DFT results

* wurtzite AlN in P6₃mc, Al_N, charge +1, spin 3/2, about C3v symmetry, nucleus: Al with 4 N at 1.87 to 1.90 Å, 4.91 Å from the atom with the most spin, mean of 6 alike: r2SCAN on HSE06 geometries (remark: the sign means little, as η is near 1) ²⁷Al nuclear quadrupole coupling constant (NQCC) -2.55 MHz